Simulation summary

DFT-HSE06 run on CaSc2TiO6 (R3), vacant Sc site (Va_{Sc}), at (0, 0, 0.72), Wyckoff 3a (remark: further charges may be stable) finished: trap level E_t − E_v (3+/2+) = 0.56 eV
DFT-r2SCAN run on Sc2NiPt2Zn (Ibam) finished: electric field gradient (EFG) V_zz at platinum nuclei = -15.4 ×10²¹ V/m², asymmetry parameter of the electric field gradient at Pt = 0.21